Calculated properties

RPBE run on Co₂Fe₅(11-20) surface (space group R-3m) finished: DFT-RPBE adsorption energy E_ads of C = 1.52 eV